When a Sb dopant on an As site in monoclinic Ga4N3As [Pm] (sublattice concentration 1/4) is calculated with r²SCAN, the ΔE_sub is 2.3 eV.

We ran r²SCAN on Fe substituting for Co (9-fold site) in Co5Sn7 [I4mm] (1 in 15) and found that its ΔE_sub is 0.8 eV.